Simulation summary

According to ωB97M-V//ωB97X-D3(BJ), gaseous NbF5(OMe2) (name: (dimethyl ether)pentafluoroniobium) has a cation relaxation energy, E(relaxed) − E(at neutral geometry), for a cation in loosely bound fragments of -1.19 eV and a ΔE for anion relaxation from the neutral equilibrium structure of -0.80 eV.
At the ωB97M-V//ωB97X-D3(BJ) level, gaseous Mn(iPr-amd)2 (name: bis(N,N'-diisopropylacetamidinato)manganese) (remark: spin-contaminated) shows a cation energy change on optimisation from the neutral molecule's geometry of -0.84 eV.
At the ωB97M-V//ωB97X-D3(BJ) level, gaseous Ge(dmae)2 (name: bis(2-dimethylaminoethoxo)germanium) shows a cation energy change on optimisation from the neutral molecule's geometry of -0.86 eV.
At the ωB97M-V//ωB97X-D3(BJ) level, gaseous Se(NH2)(OtBu) (name: amido(tert-butoxo)selenium) shows a cation energy change on optimisation from the neutral molecule's geometry of -0.60 eV.
At the ωB97M-V//ωB97X-D3(BJ) level, gaseous WF6(thf) (name: hexafluoro(tetrahydrofuran)tungsten) shows a cation relaxation energy, E(relaxed) − E(at neutral geometry), for a cation in loosely bound fragments of -1.59 eV and an energy change on geometry relaxation after vertical electron attachment to the neutral (anion breaks into loosely associated fragments) of -1.25 eV.